| compound | space group | system | functional | remark | result |
|---|---|---|---|---|---|
| anatase titania | I4_1/amd | vanadium on the Ti site, charge -1, spin 1, about C2v symmetry, nucleus: O with 2 Ti at 1.85 to 1.93 Å and 1 V at 2.01 Å, 2.01 Å from the atom with the most spin, mean of 2 alike | r²SCAN on HSE06 geometries | in a test radical the isotropic part was over 25% off the all-electron value | a_iso(¹⁷O) -1.29 MHz; ¹⁷O dipolar hyperfine coupling T (A∥ = a_iso + 2T) -1.12 MHz |
| tetragonal copper dialuminide | I4/mcm | interstitial C paired with Mn substituting for Cu, θ structure, 96-site cell, d = 3.99 Å, 1 host atom neighbouring both, C with 4 Al neighbours | r2SCAN | - | shortest carbon-aluminum distance 1.94 Å |
| further O atom added to Ir(211) with an existing O coverage of 5.5 atoms nm⁻² | - | 1.09 nm² of surface per periodic cell | optB88-vdW//rev-vdW-DF2 | the same calculation in rev-vdW-DF2 missed its lab check on clean surfaces | ΔE_form (ref. H2O(g) and H2(g)) 0.90 eV; E_ads − E_ads(clean surface), positive if weaker 1.15 eV |
| P-4m2 InAlP2 doped with 3.4×10^20 cm^-3 S on P sites (1.56% substitution) | - | chemically ordered alloy, periodic neutral impurities, r2SCAN lattice of the undoped host, spin-orbit coupling neglected | LAK on r²SCAN geometries | not checked against measurements | VBM energy of the doped crystal relative to the pristine VBM, after alignment at the host cores -0.023 eV; unfolded weight at the valence band edge E_v 98 %; sulfur character of the valence band edge 0.3 %; dopant-induced CB edge shift (host-core reference) -0.040 eV; spectral weight P_Km(k) of the conduction band edge state 87 %; S-projected weight of the conduction-band edge 3.0 % |
| hydrolysis of TaO(OH)2–OTaO(OH)2 (a cluster mimicking Ta2O5) at the Ta–O bond promoted by NH3(aq) | - | 3 extra explicit H2O, [etchant] = 1 M, hydrolysis pathway | ωB97M-V/C-PCM//B3LYP-D4 | this method missed its lab check; rough, as its top isn't a saddle; the metal has fewer neighbors than in many solids, so may react far more easily than its film; the metal may hold too few waters; ωB97M-V's barriers on metals are below measured ones; forms with a further bridge, which can be much lower, were left out | Gibbs energy of activation at 25 °C taken as the largest increase from the reactants or any preceding minimum 84.1 kJ mol⁻¹; log10 of the pseudo-first-order Eyring rate constant per bond in s⁻¹ at 25 °C and 1 mol/L etchant -1.9 |
| bare beta-Si3N4 (0001) | - | gain peak (mostly the rock of CH3 bonded to N) in the infrared difference spectrum (after less before, reacting groups only, field normal to the surface, 20 cm-1 line width) of the step SiMe3(NMe2) → SiMe3* + NMe2*, cell covering 1.5 square nanometres | r²SCAN+rVV10 | such values missed their lab check in r2SCAN+rVV10; the product may have lower forms | harmonic wavenumber 1313 cm⁻¹ |
| alpha-aluminium oxide | - | complex formed by Ge on the Al site and Zn on the Al site, charge -1, spin 1/2, about C3 symmetry, nucleus: Al with 6 O at 1.83 to 1.99 Å, 2.82 Å from the atom with the most spin, mean of 3 alike | HSE06 | this charge is never the stable one; the isotropic part lacks core polarization | smallest-magnitude principal value of the ²⁷Al hyperfine tensor -3.20 MHz; aluminum-27 A-tensor principal value ranked second by magnitude -4.54 MHz; largest-magnitude principal value of the ²⁷Al hyperfine tensor -4.81 MHz |
| the reaction Al(C2H5)2(Cp)* → Al(C2H5)2* + (Cp)* on Al/Co-terminated CoAl(110) | - | - | harmonic transition-state theory on RPBE//rev-vdW-DF2 | an adsorbate's ring lies on the surface, and has nearly left its metal; the program warned about an electronic state; no saddle was found on the path | lg(k_fwd/s⁻¹) at 200 °C 12.1; lg(k_fwd/s⁻¹) at 300 °C 12.7; lg(k_fwd/s⁻¹) at 400 °C 13.1 |
| interstitial H in amorphous In-Sn oxide (In:Sn = 9:1) | - | mean over sites, Fermi level at the conduction band minimum, against ½H2 | HSE06 (relaxed in HSE06) | a learned potential made the glass; not checked against measurements; some of its traps are shallow in r2SCAN, and may ionise in a larger cell | E_form, charge state -1 1.34 eV |
| a single W adatom on W(110) with Au in a quarter of its top layer | - | - | r²SCAN+rVV10 | the added element's arrangement is assumed | energy change on exchange with a surface atom -2.146 eV |
| amorphous In-Ga oxide (In:Ga = 1:1) | - | In atom (bonded to 5 O; to 6 O without the defect; 2.59 Å from the defect) at an O vacancy (charge 0; the missing O was bonded to 3 In and 1 Ga; nearest metals Ga at 1.6 Å, In at 2.1 Å, In at 2.6 Å, In at 2.6 Å and Ga at 3.6 Å) | HSE06 on r²SCAN geometries | such values missed their lab check, which had only other elements; a learned potential made the glass | ¹¹⁵In quadrupolar coupling constant C_Q 209 MHz |
| In-Ga-Zn oxide (amorphous, 3:1:1 metal atomic ratio) | - | Zn atom (neighbours O at 1.95, 2.08, 2.10 and 2.17 Å; H at 1.70 Å; nearest metal Ga at 2.82 Å; 1.7 Å from the defect) at an O vacancy with one H 2.9 Å away (charge -1; as H on metal; the missing O was bonded to 2 In, 1 Ga and 1 Zn; the metals nearest to the vacant site are In at 1.4 Å, Ga at 1.7 Å, In at 2.5 Å, Zn at 2.5 Å and In at 3.6 Å) | HSE06 on r²SCAN geometries | such values missed their lab check; a learned potential made the glass; metals trap two of the electrons, and in HSE06 such forms are almost never as stable as charge +1 | C_Q (e²qQ/h) of ⁶⁷Zn 27.7 MHz; η (EFG) 0.34 |
| hydroxylated (-111) surface of monoclinic ZrO2 with 4.5 bridging OH groups per nm² | - | surface Zr atom (bonded to 6 O, and to O of the adsorbate; 1.5 Å below the adsorbate-free surface's top heavy atom) beside intact adsorbed tBuCOOH, surface concentration Γ = 0.75 nm⁻² | PBEsol ΔSCF on r²SCAN+rVV10 geometries | its lab check passed, but had no case like this; at best metastable, as a reacted form is lower; less sure for a transition metal in a compound | XPS chemical shift of Zr 3d5/2 from the substrate component -0.10 eV |
| Si3Ge (P-4m2) with O on 6.25% of the Ge sites (7.5×10²⁰ cm⁻³) | - | ordered alloy, periodic array of neutral dopants, at the undoped r2SCAN lattice, site symmetry mm2, no spin-orbit coupling | LAK on r²SCAN geometries | not checked against measurements; one dopant per cell can't show mixed charge states | number of free carriers per dopant atom in the host bands 0.00 |
| cubic hafnium mononitride | Fm-3m | interstitial Br, Br pushes one N aside and takes its lattice position, Br2 atmosphere at 1 bar, barring compound formation | RPBE on rescaled r²SCAN geometries | not checked against measurements; the small cell strains the interstitial, raising its energy | log10 of the bromine solubility (atoms per host atom) at 100 °C -139.2; log10 of the bromine solubility (atoms per host atom) at 400 °C -79.3; log10 of the bromine solubility (atoms per host atom) at 800 °C -51.4 |
| 3rd TS of Hf-O scission in HfO2 wet etching (etchant H3PO4, water solvent, cluster model Hf(OH)3-OHf(OH)3) | - | 2 further explicit waters, etchant at 1 mol/L, a path on which the metal first binds the new group; at this point: H transfer | B3LYP-D4/C-PCM | - | r(Hf–O_leaving) 2.143 Å; modulus of the imaginary frequency ω_i 948 cm⁻¹ |